Calculated properties

- orthorhombic ZnPt3O6 [Cmmm, orthorhombic], at 600 K: r2SCAN meta-GGA heat-carrier mean free path (median) 46 nm, median vg (heat carriers) 2.9 km s⁻¹, median relaxation time τ of the heat carriers 12 ps
- tetragonal LiSi2B [P4_2/nmc, tetragonal], at 300 K: r2SCAN meta-GGA heat-carrier mean free path (median) 56 nm, median vg (heat carriers) 5.4 km s⁻¹, median relaxation time τ of the heat carriers 9.1 ps
- rhombohedral ordered W0.5Mo0.5F3 [R-3, rhombohedral], at 300 K: r2SCAN+U heat-carrier mean free path (median) 21 nm, median vg (heat carriers) 2.9 km s⁻¹, median relaxation time τ of the heat carriers 7.0 ps
- orthorhombic Zn2SnSiN4 [Pmn2_1, orthorhombic], at 600 K: r2SCAN meta-GGA heat-carrier mean free path (median) 150 nm, median vg (heat carriers) 3.5 km s⁻¹, median relaxation time τ of the heat carriers 33 ps
- Nb4AlC3 MAX phase, at 600 K: r2SCAN meta-GGA heat-carrier mean free path (median) 34 nm, median vg (heat carriers) 2.5 km s⁻¹, median relaxation time τ of the heat carriers 13 ps
- arsenopyrite-type iridium dinitride, at 300 K: r2SCAN meta-GGA heat-carrier mean free path (median) 300 nm, median vg (heat carriers) 3.6 km s⁻¹, median relaxation time τ of the heat carriers 72 ps
- trigonal Ga2Al4O9 [P-3c1, trigonal], at 600 K: r2SCAN meta-GGA heat-carrier mean free path (median) 31 nm, median vg (heat carriers) 5.1 km s⁻¹, median relaxation time τ of the heat carriers 5.0 ps
- tetragonal ordered Hg0.5Cd0.5S [P-4m2, tetragonal], at 300 K: r2SCAN+rVV10 heat-carrier mean free path (median) 6.1 nm, median vg (heat carriers) 1.4 km s⁻¹, median relaxation time τ of the heat carriers 4.0 ps
- triclinic ordered Hf0.875Zr0.125O2 [P-1, triclinic], at 300 K: r2SCAN meta-GGA heat-carrier mean free path (median) 54 nm, median vg (heat carriers) 3.1 km s⁻¹, median relaxation time τ of the heat carriers 16 ps
- paramontroseite vanadium(IV) oxide, at 300 K: r2SCAN+U heat-carrier mean free path (median) 47 nm, median vg (heat carriers) 3.6 km s⁻¹, median relaxation time τ of the heat carriers 8.5 ps
- monoclinic NaErCl4 [P2/c, monoclinic], at 300 K: r2SCAN+rVV10 heat-carrier mean free path (median) 18 nm, median vg (heat carriers) 1.6 km s⁻¹, median relaxation time τ of the heat carriers 10 ps
- Ba7Sn(BO3)6 [R-3], at 600 K: r2SCAN meta-GGA heat-carrier mean free path (median) 9.6 nm, median vg (heat carriers) 2.1 km s⁻¹, median relaxation time τ of the heat carriers 3.3 ps